Formula; Space group; Case; Theory; Remark; VBM depth below vacuum [eV]
β-O7V2Zn2(110); C2/m; 5.0 Å thick film; LDA+U; -; 7.82
CdO2Zn(010); Cm; 8.5 Å thick film; DFT-r2SCAN; -; 5.94
AlBP2; -; 2D form; DFT-PBEsol; -; 5.31
HfS3; -; 2D form; DFT-PBEsol; -; 5.87
CdCl4Na2(010); Pbam; 17.7 Å thick film; DFT-PBEsol; -; 7.16
MgMnS2; Cm; (010) surface, 3.6 Å film; DFT-HSE06; not the ground state; 5.50
AsO4P; Pnma; 2D form, thickness of 2 layers; PBEsol+D3(BJ); -; 8.29
Tl2O; R-3m; sheet, 4 layers; DFT (LDA); -; 5.00
GeSiN2O; Cm; (010) surface, 7.5 Å film; r²SCAN+rVV10; -; 6.75
Al3As2Ga3PSb3(10-10); P31m; 18.8 Å thick film; PBEsol+D3; -; 4.58
NbO4Ti(010); Pnc2; 9.3 Å thick film; DFT-PBEsol; -; 4.64
Cd2Hg3SeTe4(100); Imm2; 4.6 Å thick film; DFT-PBE; -; 5.30
LiScTe2(11-20); R3m; 9.2 Å thick film; DFT-PBEsol; -; 4.77
AlGaN2; -; (11-20) thin film, thickness of about 8 Å, with substitution of the outermost Al by In; PW91; -; 5.51
Al2Ga2InSb5(11-20); R3m; 8.8 Å thick film; DFT-PBEsol; -; 4.69
HfO4Zr(110); I4_1/a; 7.1 Å thick film; DFT-PBEsol; -; 5.84